DFT results

formula & space group & functional & result \\
\hline
SnGeSi$_{2}$C$_{4}$ & #6 & DFT (PBEsol) & E$_{mix}$ (ref. SnSiC$_{2}$ and GeSiC$_{2}$, both R3m) 21.30 meV/atom \\
Zn$_{8}$Au$_{5}$Ag$_{3}$ & #221 & MACE-MPA-0 (machine-learned potential) & atomic volume 16.1 A^3/atom \\